[r2SCAN] baddeleyite-type hafnia, oxygen self-interstitial paired with the hydrogen interstitial (O_i–H_i), spin magnetic moments of 1 and 0 μB in charge states +2 and +1, respectively, metastable in charge state +1 (remark: the pair isn't bound at some charges; one charge is only metastable; the host also self-traps holes; such energies were too low in their lab check): vertical hole photoionization energy of the defect in charge state +2 = 1.72 eV
[rev-vdW-DF2] low-cristobalite SiO2(101) (single-silanol coverage: 4.9 nm⁻²), band of the symmetric C-H stretch of CH3 bonded to N (4 modes per cell) at the reacting site after the step O-SiMe3* + ZrCp(NMe2)3 → O-Zr(C5H5)(NMe2)2* + SiMe3(NMe2) (earlier: SiMe3(NMe2) binds at O-H and loses NMe2 as HNMe2), cell area 1.6 nm² (remark: the product may have lower forms): bond length averaged over the stretching bonds = 1.109 Å